Simulation summary

AM05 predicts that Cu2Co2PtNi (P4/mmm) (+1% biaxial strain in the (001) plane) has a density of electronic states g(E) within roughly 0.2 eV on either side of the Fermi level of 1.188 states/eV per atom, an electron spin polarization in an energy window around E_F of -69.81 %, a largest on-site spin moment of 1.661 μB, an energy difference ΔE with respect to the unstrained lattice of 1.587 meV atom⁻¹ and an avg. in-plane stress (+ = tension) of 1.921 GPa.
r2SCAN meta-GGA predicts that Bi2Ga2AlSb5 (R3m) (on the lattice of In2Ga2AlSb5) has a density of electronic states g(E) within roughly 0.2 eV on either side of the Fermi level of 0.353 states/eV per atom.
r2SCAN meta-GGA predicts that Nb₂Cr₃Mo (R3̄m) (biaxial ε_∥ = +1%, (0001) plane) has a density of electronic states g(E) within roughly 0.2 eV on either side of the Fermi level of 1.097 states/eV per atom, an energy difference ΔE with respect to the unstrained lattice of 2.747 meV atom⁻¹ and an avg. in-plane stress (+ = tension) of 2.703 GPa.
WC gives Sc₂ZrMg (Pmmm) (remark: doubtful: the average over energy may be far from the value at the Fermi level itself, and can even change the other way) a density of electronic states g(E) within roughly 0.2 eV on either side of the Fermi level of 1.534 states/eV per atom.
DFT (PBEsol) predicts that Sr₂FeO₂F₂ (I4/mmm) (uniaxial [110] strain of -1.2%) has a density of electronic states g(E) within roughly 0.2 eV on either side of the Fermi level of 0.329 states/eV per atom, an electron spin polarization in an energy window around E_F of -71.07 %, a largest on-site spin moment of 2.650 μB, an energy difference ΔE with respect to the unstrained lattice of 1.088 meV atom⁻¹ and a uniaxial stress (+ tensile, − compressive) of -1.885 GPa.
DFT-LDA predicts that V₃In (Pm3̄n) has a density of electronic states g(E) within roughly 0.2 eV on either side of the Fermi level of 1.905 states/eV per atom and a largest on-site spin moment of 0.000 μB.
N12 predicts that MoRh₂ (P6₃/mmc) has a density of electronic states g(E) within roughly 0.2 eV on either side of the Fermi level of 1.063 states/eV per atom.
r2SCAN meta-GGA predicts that PbSi₃CGe₃ (Amm2) (biaxial ε_∥ = +2.25%, (010) plane) has a density of electronic states g(E) within roughly 0.2 eV on either side of the Fermi level of 0.246 states/eV per atom, an energy difference ΔE with respect to the unstrained lattice of 5.845 meV atom⁻¹ and an avg. in-plane stress (+ = tension) of 2.255 GPa.
HISS+SOC predicts that Pt₂PdGa (P4/mmm) has a density of electronic states g(E) within roughly 0.2 eV on either side of the Fermi level of 0.343 states/eV per atom and an average Fermi velocity of 8.460 10⁵ m/s.
DFT (PBEsol) gives β-tungsten monoboride (Cmcm) (uniaxial [010] strain of +1.2%) a density of electronic states g(E) within roughly 0.2 eV on either side of the Fermi level of 0.404 states/eV per atom, an average Fermi velocity of 6.671 10⁵ m/s, an energy difference ΔE with respect to the unstrained lattice of 1.538 meV atom⁻¹ and a uniaxial stress (+ tensile, − compressive) of 4.029 GPa.
HSE06 hybrid DFT gives ZrTiWSi₆ (P2) a density of electronic states g(E) within roughly 0.2 eV on either side of the Fermi level of 0.202 states/eV per atom.
DFT-LDA gives Sc3NiGa3Ge2 (P-62m) a density of electronic states g(E) within roughly 0.2 eV on either side of the Fermi level of 0.523 states/eV per atom.